First-principles data

Within r2SCAN, a neutral vacancy on the silicon sublattice (site 6 of 9) in triclinic Sn5Ge2Si9 [P1] (32-atom cell, from the pure elements) (remark: doubtful) is found to have a defect formation enthalpy ΔHf of 1.81 eV.

Within HSE06, a neutral scandium antisite on the yttrium site (site 1 of 2) in triclinic ScY3La2Te6 [P-1] (36-atom cell, from the pure elements) (remark: doubtful: it includes the strain energy of another functional's geometry) is found to have a defect formation enthalpy ΔHf of 0.79 eV.

A neutral Te-on-Cd antisite (next to 1 S and 3 Te) in Cd2Zn2STe3 [Pm] (32-atom cell, from the pure elements) was studied in r2SCAN+rVV10, where its defect formation enthalpy ΔHf equals 3.01 eV.

Within PBEsol, a neutral H interstitial in Ba2HgAsBi [Cc] (30-atom cell, from the pure elements) is found to have a defect formation enthalpy ΔHf of 0.61 eV.

A neutral vacancy on the gallium sublattice in triclinic Al4Ga4Mg5 [P-1] (26-atom cell, from the pure elements) was studied in PBEsol, where its defect formation enthalpy ΔHf equals 0.95 eV.

Within PBEsol+D3, a neutral vacancy on the arsenic sublattice (site 2 of 5) in monoclinic Al2Ga6P3As5 [Pm] (32-atom cell, from the pure elements) (remark: doubtful: it includes the strain energy of another functional's geometry) is found to have a defect formation enthalpy ΔHf of 3.61 eV.

A neutral vacancy on the chlorine sublattice in cubic Cs4Cl3Br [Pm-3m] (32-atom cell, from the pure elements) was studied in HSE06 (remark: doubtful: it includes the strain energy of another functional's geometry), where its defect formation enthalpy ΔHf equals 4.48 eV.

Within r2SCAN+rVV10, neutral interstitial argon in rhombohedral IrNi2MgO6 [R3] (40-atom cell, from the pure elements) (remark: doubtful: it includes the strain energy of another functional's geometry) is found to have a defect formation enthalpy ΔHf of 7.54 eV.

Within r2SCAN+SOC, a neutral vacancy on the nitrogen sublattice (site 3 of 4) in monoclinic Al6N4PSb [Cm] (24-atom cell, from the pure elements) (remark: doubtful: it includes the strain energy of another functional's geometry) is found to have a defect formation enthalpy ΔHf of 2.89 eV.

Within r2SCAN+SOC, a neutral Ga-on-Au antisite in ZrAuGaSn [Pmmm] (32-atom cell, from the pure elements) (remark: doubtful) is found to have a defect formation enthalpy ΔHf of 0.33 eV.

Within HSE06, a neutral indium antisite on the gallium site (site 6 of 6) in triclinic AlGa6InSb8 [P1] (32-atom cell, from the pure elements) (remark: doubtful: it includes the strain energy of another functional's geometry) is found to have a defect formation enthalpy ΔHf of 0.09 eV.

A neutral N vacancy (next to 6 Zr) in Zr2VCN2 [P3m1] (24-atom cell, from the pure elements) was studied in vdW-DF-cx (remark: doubtful: it includes the strain energy of another functional's geometry), where its defect formation enthalpy ΔHf equals 4.19 eV.